According to PBE, B2 LuAu has a shear modulus of 37.3 GPa and a Young's modulus of elasticity of 99 GPa.
At the r2SCAN level, orthorhombic LaCo3Ni2 (Cmmm) shows a density of 8.30 g cm⁻³, a decomposition energy (negative if stable) of 89 meV per atom, a crystal binding energy relative to isolated atoms of 4.62 eV/atom and a total density of states (TDOS) at EF of 0.84 per eV per atom.
According to r2SCAN+rVV10, monoclinic Ti2N2IF (P21/m) has a calculated electronic band gap of 0.8 eV.
At the PBE level, cubic LiYRh2 (Fm-3m) shows a ΔHf of -0.5 eV/atom.